Simulation summary

Formula; Space group; Case; Functional; Remark; Result
amorphous InGaZnO₄ surface with an OH density of 6.9 nm⁻²; -; "reaction O-Hf(NMe2)3* + H2O → O-Hf(NMe2)2(OH)* + HNMe2 (co-reactant's ligand exchange; following O-H* + Hf(NMe2)4 → O-Hf(NMe2)3* + HNMe2; the grafted Hf is bonded to one O and one OH of the surface), 1.16 nm² cell"; r2SCAN+rVV10; "one patch of a glass that a learned potential made; other bonds change too; the saddle covers only a later part of the step"; lower bound on the transition state's imaginary frequency 580 cm-1
copper; #225; atomic O_ads on the (111) face, unreconstructed, with the B step (close-packed, with a triangular microfacet), on the vicinal (332) surface with terraces 11.7 Å wide, one O per 7.6 Å of step, with O at the step, in an hcp hollow, bonded to 1 Cu of the step's edge and 2 Cu of the terrace; PBEsol; -; "height above the unrelaxed step edge 1.12 Å; offset from the unrelaxed step edge towards the lower terrace -1.38 Å; shortest O-Cu distance 1.87 Å"
Cl/Si(001)-(2×1); -; "reaction GeH4(g) + Cl* → H* + GeH3Cl(g) (exchange with a surface group; the two bonds swap partners) at a surface Ge atom next to Ge, 2.36 nm² cell"; rev-vdW-DF2//r2SCAN+rVV10; not checked against measurements; "adsorption energy before reaction (negative if bound) -0.13 eV; reaction energy (from the separated reactants to the separated products) 0.03 eV; reaction energy (from the separated reactants to the adsorbed products, before desorption) 0.10 eV; desorption energy of the gaseous product -0.07 eV"
gaseous OsF6; -; name: osmium hexafluoride; binary-encounter-Bethe (BEB) theory on Hartree-Fock orbitals with an ωB97M-V threshold; "not checked against measurements; its ionization threshold is unsure; Hartree-Fock's electronic state may differ from DFT's"; "total electron-impact ionization cross section at 200 eV 8.42 Å²; total electron-impact ionization cross section at 500 eV 5.79 Å²; total electron-impact ionization cross section at 1000 eV 3.75 Å²"
clean Ru(0001); -; reaction H2O → OH* + H* (dissociative adsorption), 1.01 nm² cell; r2SCAN+rVV10; not checked against measurements; "adsorption energy before reaction (negative if bound) -0.74 eV; reaction energy (from the separated reactants to the product) -1.12 eV; reaction energy (from the separated reactants to the product, at the best site found) -1.33 eV"
gas-phase bond fission of CFBrI yielding CFI + Br; -; -; r2SCAN-D4//ωB97X-D3(BJ); not checked against measurements; bond dissociation energy at 0 K 2.29 eV
polar orthorhombic (Pca21) Hf0.5Zr0.5O2 with Y on 3.12% of the cation sites, Ga on 3.12% of the cation sites and compensating vacancies on 1.56% of the O sites; -; stress-free, one quasi-random Hf15Zr15YGaO63 cell, single domain, axis 1 the long one and 3 along the polarization as counted from fluorite; HSE06; not checked against measurements; "elastic constant C11 335 GPa; elastic constant C22 402 GPa; elastic constant C33 400 GPa; elastic constant C23 131 GPa; elastic constant C13 99 GPa; elastic constant C12 134 GPa"
the Σ55 (9-52)[11-2] symmetric tilt grain boundary in fcc Ir; -; -; r²SCAN; not checked against measurements; "work of separation to the crystal's plain, relaxed faces 4.57 J/m²; work of cleaving the perfect crystal on the boundary's planes 6.45 J/m²"